ωB97X-D3(BJ) gives the TS of the ligand exchange SiHCl3(g) + BBr3(g) → SiBrCl3(g) + BHBr2(g) (via the spin-singlet route) a bond-forming B···H distance of 1.28 angstrom and a Mayer bond order of the forming B-H bond of 0.50.